{"formula": "gaseous InMePh", "case": "name: methyl(phenyl)indium", "xc": "ωB97M-V//ωB97X-D3(BJ)", "In 5p weight in the excess-electron MO of the relaxed anion [%]": 36, "In 5s weight in the excess-electron MO of the relaxed anion [%]": 33, "C 2p weight in the excess-electron MO of the relaxed anion [%]": 18, "C 2s weight in the excess-electron MO of the relaxed anion [%]": 5, "contribution from outside the free atoms' occupied shells to the extra electron's orbital in the optimised anion [%]": 5, "RMS radius of the excess-electron orbital in the relaxed anion [Å]": 2.2}
{"formula": "gaseous InH(NMe2)", "case": "name: (dimethylamido)hydridoindium", "xc": "ωB97M-V//ωB97X-D3(BJ)", "In 5p weight in the excess-electron MO of the relaxed anion [%]": 44, "In 5s weight in the excess-electron MO of the relaxed anion [%]": 31, "H 1s weight in the excess-electron MO of the relaxed anion [%]": 17, "RMS radius of the excess-electron orbital in the relaxed anion [Å]": 2.1}
{"formula": "gaseous InH2(PH3)", "case": "name: dihydrido(phosphine)indium", "xc": "ωB97M-V//ωB97X-D3(BJ)", "In 5p weight in the excess-electron MO of the relaxed anion [%]": 49, "In 5s weight in the excess-electron MO of the relaxed anion [%]": 28, "H 1s weight in the excess-electron MO of the relaxed anion [%]": 19, "RMS radius of the excess-electron orbital in the relaxed anion [Å]": 2.1}
{"formula": "gaseous InMe2(OCH2CF3)", "case": "name: dimethyl(2,2,2-trifluoroethoxo)indium", "xc": "ωB97M-V//ωB97X-D3(BJ)", "In 5p weight in the excess-electron MO of the relaxed anion [%]": 43, "In 5s weight in the excess-electron MO of the relaxed anion [%]": 24, "C 2p weight in the excess-electron MO of the relaxed anion [%]": 12, "H 1s weight in the excess-electron MO of the relaxed anion [%]": 5, "O 2p weight in the excess-electron MO of the relaxed anion [%]": 4, "contribution from outside the free atoms' occupied shells to the extra electron's orbital in the optimised anion [%]": 8}
{"formula": "gaseous InH2(iPr)", "case": "name: dihydrido(isopropyl)indium", "xc": "ωB97M-V//ωB97X-D3(BJ)", "In 5p weight in the excess-electron MO of the relaxed anion [%]": 69, "In 5s weight in the excess-electron MO of the relaxed anion [%]": 14, "H 1s weight in the excess-electron MO of the relaxed anion [%]": 8, "C 2p weight in the excess-electron MO of the relaxed anion [%]": 4, "contribution from outside the free atoms' occupied shells to the extra electron's orbital in the optimised anion [%]": 4, "RMS radius of the excess-electron orbital in the relaxed anion [Å]": 2.2}
{"formula": "gaseous InMe2(GeH3)", "case": "name: (germyl)dimethylindium", "xc": "ωB97M-V//ωB97X-D3(BJ)", "In 5p weight in the excess-electron MO of the relaxed anion [%]": 52, "In 5s weight in the excess-electron MO of the relaxed anion [%]": 18, "H 1s weight in the excess-electron MO of the relaxed anion [%]": 8, "C 2p weight in the excess-electron MO of the relaxed anion [%]": 6, "contribution from outside the free atoms' occupied shells to the extra electron's orbital in the optimised anion [%]": 9, "RMS radius of the excess-electron orbital in the relaxed anion [Å]": 2.3}
{"formula": "gaseous InMe2(iBu)", "case": "name: isobutyldimethylindium", "xc": "ωB97M-V//ωB97X-D3(BJ)", "In 5p weight in the excess-electron MO of the relaxed anion [%]": 56, "In 5s weight in the excess-electron MO of the relaxed anion [%]": 17, "C 2p weight in the excess-electron MO of the relaxed anion [%]": 10, "H 1s weight in the excess-electron MO of the relaxed anion [%]": 6, "contribution from outside the free atoms' occupied shells to the extra electron's orbital in the optimised anion [%]": 7, "RMS radius of the excess-electron orbital in the relaxed anion [Å]": 2.4}
{"formula": "gaseous InH2(hmds)", "case": "name: (bis(trimethylsilyl)amido)dihydridoindium", "xc": "ωB97M-V//ωB97X-D3(BJ)", "In 5p weight in the excess-electron MO of the relaxed anion [%]": 59, "In 5s weight in the excess-electron MO of the relaxed anion [%]": 18, "H 1s weight in the excess-electron MO of the relaxed anion [%]": 12, "N 2p weight in the excess-electron MO of the relaxed anion [%]": 4, "RMS radius of the excess-electron orbital in the relaxed anion [Å]": 2.1}